a bilayer of α-In2Se3-type In2S3 (fourfold side down) on α-In2Se3-type In2S3 (fourfold side up) in AcBbA AcCbA stacking, sites lettered from the bottom, anions in capitals
functional: HSE06-D3(BJ) on r2SCAN+rVV10 geometries
remark: not checked against measurements; a layer's own planes slip at some shifts, so it may keep its form only by symmetry; sensitive to the layer spacing, which this method didn't relax
energy relative to AcBbA BaAcB stacking: 127.64 meV per unit cell

a bilayer of α-In2Se3 (fourfold side down) on α-In2Se3 (fourfold side up) midway between AcBbA BaAcB and AcBbA CbBaC stacking, sites lettered from the bottom, anions in capitals
functional: DFT-LDA
remark: not checked against measurements
energy relative to AcBbA BaAcB stacking: 17.17 meV per unit cell
interlayer spacing d (between the facing atomic planes): 3.049 Å